DFT results

Crystal  Symmetry  System  Method  Remark  E<sub>f</sub> [eV]
MgAu<sub>6</sub>Ag  P-6m2  neutral H interstitial defect, 24-atom cell, from the pure elements  r2SCAN meta-GGA  -  0.91
BaAgAlGe<sub>2</sub>  I-4m2  neutral Al-on-Ag antisite, 25-atom cell, from the pure elements  HSE06 hybrid DFT  doubtful: it includes the strain energy of another functional's geometry  0.20
Ti<sub>2</sub>SiN  P6<sub>3</sub>/mmc  neutral Ti vacancy, 32-atom cell, from the pure elements  r²SCAN+D3(BJ)-ATM  -  3.28
Ta<sub>2</sub>NbMoCo<sub>8</sub>  P3m1  neutral Co vacancy (site 3 of 4), 36-atom cell, from the pure elements  DFT (PBEsol)  -  2.28
Y<sub>3</sub>AlO<sub>6</sub>  R-3  neutral Al vacancy (site 1 of 2), 40-atom cell, from the pure elements  r²SCAN+D3(BJ)-ATM  -  13.77
YCoSb<sub>2</sub>  P4/nmm  neutral Y vacancy, 32-atom cell, from the pure elements  HSE06 hybrid DFT  doubtful: it includes the strain energy of another functional's geometry  3.28
Y<sub>3</sub>AgIn<sub>5</sub>  P31m  neutral Y vacancy, 27-atom cell, from the pure elements  r2SCAN meta-GGA  -  2.42
Sn<sub>3</sub>Ge<sub>5</sub>Se<sub>3</sub>Te<sub>5</sub>  Pm  neutral Se-on-Sn antisite (site 2 of 3), 32-atom cell, from the pure elements  HSE06 hybrid DFT  doubtful: it includes the strain energy of another functional's geometry  1.18
Y<sub>8</sub>PTe<sub>4</sub>Se<sub>3</sub>  R-3m  neutral He interstitial defect, 32-atom cell, from the pure elements  DFT (PBEsol)  -  1.73
MnPd<sub>2</sub>Ga  P4/mmm  neutral Pd-on-Mn antisite, 32-atom cell, from the pure elements  r2SCAN meta-GGA  -  -0.14
Ti5TaRu6  Immm  neutral Ta-on-Ru antisite (next to 2 Ta and 6 Ti), 24-atom cell, from the pure elements  TM  doubtful: it includes the strain energy of another functional's geometry  1.55
NbW<sub>2</sub>S<sub>3</sub>Se<sub>3</sub>  P3m1  neutral Se vacancy (site 1 of 3), 36-atom cell, from the pure elements  DFT-LDA  doubtful: it includes the strain energy of another functional's geometry  2.29
SrAg<sub>2</sub>SeTe  P3m1  neutral Sr vacancy, 30-atom cell, from the pure elements  r2SCAN meta-GGA  -  5.09
LiTaCoAl  F-43m  neutral Li-on-Ta antisite, 32-atom cell, from the pure elements  r2SCAN meta-GGA  -  2.04
V<sub>6</sub>PtNi  Pm-3  neutral Ni-on-Pt antisite, 32-atom cell, from the pure elements  vdW-DF2  doubtful: it includes the strain energy of another functional's geometry  0.38
ZrCu<sub>6</sub>Ga<sub>6</sub>  C2/m  neutral Ga-on-Cu antisite (site 1 of 2), 26-atom cell, from the pure elements  BEEF-vdW  doubtful: it includes the strain energy of another functional's geometry  0.80
BaThP2O8  C2/c  neutral Th-on-Ba antisite, 48-atom cell, from the pure elements  optB86b-vdW  doubtful: it includes the strain energy of another functional's geometry  5.40
Ba<sub>4</sub>Au<sub>5</sub>Ge<sub>3</sub>  Cm  neutral Au-on-Ge antisite (next to 2 Au and 1 Ge), 36-atom cell, from the pure elements  WC  doubtful: it includes the strain energy of another functional's geometry  0.49
Ti<sub>3</sub>CoS<sub>6</sub>  R-3  neutral Co-on-S antisite, 30-atom cell, from the pure elements  r2SCAN meta-GGA  doubtful: the cells may be in different spin or electronic states, so their differences needn't come from the stated change  2.48
BaNiSe2O8  R-3  neutral O vacancy (3-fold site), 36-atom cell, from the pure elements  SOGGA11  doubtful: it includes the strain energy of another functional's geometry  0.32
Cd2Hg2SeTe3  Amm2  neutral Te-on-Cd antisite (next to 2 Se and 2 Te), 32-atom cell, from the pure elements  MACE-MPA-0 (machine-learned potential)  -  1.80
Ti5VC3N3  Pm  neutral C vacancy (next to 5 Ti and 1 V), 24-atom cell, from the pure elements  HSE06 hybrid DFT  doubtful: it includes the strain energy of another functional's geometry  1.03
TaW<sub>2</sub>MoSe<sub>8</sub>  P-6m2  neutral Se vacancy (site 2 of 4), 36-atom cell, from the pure elements  rVV10  -  3.05
Ba<sub>3</sub>Ru<sub>2</sub>ZnO<sub>9</sub>  P-3m1  neutral O vacancy (next to 2 Ru), 30-atom cell, from the pure elements  DFT (PBEsol)  -  3.82